Simulation summary

Calculations on ScTaRuIn [#99] with DFT (PBEsol) yield a volume per atom of 18.2 Å3/atom.
Calculations on Cd₆Zn₄SeSTe₈ [No. 1] (-0.5% biaxial strain in the (001) plane) with DFT (PBEsol) yield a conduction-band effective mass of 0.07 m₀.
Calculations on ScBi$_{3}$Al$_{2}$O$_{9}$ [#12] (in the ScBi$_{3}$Fe$_{2}$O$_{9}$ lattice) with hybrid DFT (HSE06) yield a computed E$_{g}$ (direct) of 2.720 eV.
Calculations on Ti3Rh [Cmcm] with DFT (PBEsol) (remark: without LO-TO splitting) yield a maximum zone-center phonon frequency (no LO-TO splitting) of 309 cm⁻¹.
Calculations on V$_{12}$Sn$_{2}$SiGe [#202] with vdW-DF2 yield a volume per atom of 15.1 Å3/atom.
With DFT (PBEsol), we obtain for WIr$_{5}$ [#38] (-1.2% biaxial strain parallel to (100)) a mean density of states in a window of roughly ±0.2 eV centred on E$_{F}$ of 0.784 states/eV per atom, a strain-induced change in total energy of 10.03 meV atom⁻¹ and a mean in-plane normal stress in the tension-positive convention of -9.433 GPa.
Calculations on Sn2GeZnSe4 [Pm] with r2SCAN+rVV10 yield a computed E$_{g}$ of 0.38 eV.
With DFT (r2SCAN), we obtain for KCaSbBr$_{2}$Cl$_{4}$ [#5] a heat of formation of -1.80 eV atom⁻¹.
Calculations on Co$_{3}$AlNi$_{4}$ [#10] (in the Co$_{3}$CuNi$_{4}$ lattice) with DFT (r2SCAN) yield a magnetization M of 0.90 μB per atom.
Calculations on Sn$_{3}$GeO$_{8}$ [#47] (-0.5% biaxial strain parallel to (010)) with DFT (r2SCAN) yield a volume per atom of 11.4 Å3/atom.
Calculations on CrGaSe$_{3}$ [#11] (ferromagnetic configuration) with TM (remark: doubtful: it includes the strain energy of another functional's geometry) yield a heat of formation of -0.55 eV atom⁻¹.
With DFT (PBEsol), we obtain for Ag$_{2}$GeS$_{3}$ [#1] a ρ of 4.846 g cm⁻³, a mean nearest-neighbor separation of 2.323 angstrom, an a of 6.792 angstrom, a lattice constant b of 6.877 angstrom and a lattice constant c of 6.895 angstrom. When Ag2GeS3 (orthorhombic, Cmc21) is measured, the density is 4.828 g/cm³ (calculated from lattice parameters, X-ray).
Calculations on Pd$_{4}$Te$_{3}$SeBr$_{8}$ [#8] with SOGGA11-X yield a computed E$_{g}$ (direct) of 2.638 eV.
Calculations on Fe6Co [R-3m] with DFT (r2SCAN) yield a volume per atom of 11.6 Å3/atom.
Calculations on K2ZrTaO6 [Fm-3m] with MACE-MPA-0 (machine-learned potential) yield a heat of formation of -2.70 eV atom⁻¹.
Calculations on TiNi$_{3}$ [#59] with LAK (remark: doubtful: the average over energy may be far from the value at the Fermi level itself, and can even change the other way) yield a mean density of states in a window of roughly ±0.2 eV centred on E$_{F}$ of 0.457 states/eV per atom.
With MACE-MPA-0 (machine-learned potential), we obtain for Nb2Sn [P63/mmc] a volume per atom of 18.9 Å3/atom.
With DFT (r2SCAN), we obtain for CuO [#160] (+2.4% biaxial strain parallel to (0001)) an a of 3.193 angstrom, a lattice constant c of 23.19 angstrom, a ρ of 5.805 g cm⁻³, a mean nearest-neighbor separation of 1.934 angstrom, a shortest center-to-vertex distance in the O coordination polyhedron of 1.931 angstrom and a longest O bond length in the first coordination shell of 1.955 angstrom. When unstrained CuO (C2/c) is measured, the density is 6.569 g/cm³ (298 K).
With LAK, we obtain for Pb2FeTaO6 [Pmm2] (+2% uniaxial strain along [001]) (remark: not the ground state) a magnetization M of 0.50 μB per atom.
Calculations on C$_{4}$Cl$_{3}$CoO$_{4}$Pb [#146] with r2SCAN+D3(BJ) (remark: doubtful) yield a m$_{h}$* (harmonic average over directions) of 7.137 m₀.
With hybrid DFT (HSE06), we obtain for BiInO$_{3}$ [#33] (-0.8% uniaxial strain parallel to [010]) a computed E$_{g}$ of 4.17 eV.
Calculations on FeCo3Pd [P21/m] with EAM (force field) yield a K$_{0}$ of 166 GPa.
Calculations on C6H12N2PdS4 [P-1] (at 1.5 GPa) with r2SCAN+D3(BJ) (remark: doubtful) yield a conduction-band effective mass of 4.70 m₀.
With DFT (r2SCAN), we obtain for Pt3Ag2Cu2 [I4mm] a mean density of states in a window of roughly ±0.2 eV centred on E$_{F}$ of 0.581 states/eV per atom.